Crystal; Space group; Case; Theory; Result
B1 LaP; -; -; PBEsol; "shear modulus (Hill average) 46.58 GPa; Young's modulus (Hill average) 116.5 GPa; elastic constant C11 181.3 GPa; elastic constant C12 26.41 GPa; elastic constant C44 32.71 GPa"
InFeNiO4; R3m; -; MACE-MPA-0 (machine-learned potential); "shear modulus (Hill average) 50.11 GPa; Young's modulus (Hill average) 134.2 GPa; elastic constant C11 192.7 GPa; elastic constant C12 116.9 GPa; elastic constant C13 105.1 GPa; elastic constant C33 214.9 GPa"
RuFeS4; P2/m; -; LDA; "shear modulus (Hill average) 129.2 GPa; Young's modulus (Hill average) 314.8 GPa; Poisson's ratio (Hill average) 0.218; longitudinal speed of sound in a polycrystal 7.907 km/s; transverse speed of sound in a polycrystal 4.748 km/s"
Al3P2As; Pmm2; -; GFN1-xTB (tight binding); "shear modulus (Hill average) 35.10 GPa; Young's modulus (Hill average) 90.15 GPa; highest zone-centre vibration of the computed cell 416.5 cm⁻¹; energy relative to the Pmn21 order -5.316 meV/atom"
BiSbS2; P3m1; -; PET-OMat-S+D3(BJ) (machine-learned potential); "shear modulus (Hill average) 18.95 GPa; Young's modulus (Hill average) 49.00 GPa; elastic constant C11 81.24 GPa; elastic constant C12 30.14 GPa; elastic constant C13 27.23 GPa; elastic constant C33 42.72 GPa"
Pb2ZrNbO6; Fm-3m; -; MACE-MPA-0 (machine-learned potential); "shear modulus (Hill average) 44.47 GPa; Young's modulus (Hill average) 121.9 GPa; elastic constant C11 264.8 GPa; elastic constant C12 103.8 GPa; elastic constant C44 29.23 GPa"
ZrAl; P4/mmm; -; PET-MAD-S 1.6 (machine-learned potential); "shear modulus (Hill average) 54.18 GPa; Young's modulus (Hill average) 138.6 GPa; elastic constant C11 170.0 GPa; elastic constant C12 80.88 GPa; elastic constant C13 66.33 GPa; elastic constant C33 173.1 GPa"
Sn3Si4Ge7; R3m; R3m order with 29% unlike pairs; GFN1-xTB (tight binding); "shear modulus (Hill average) 28.41 GPa; Young's modulus (Hill average) 74.59 GPa; elastic constant C11 105.8 GPa; elastic constant C12 47.23 GPa; elastic constant C13 42.43 GPa; elastic constant C33 122.9 GPa"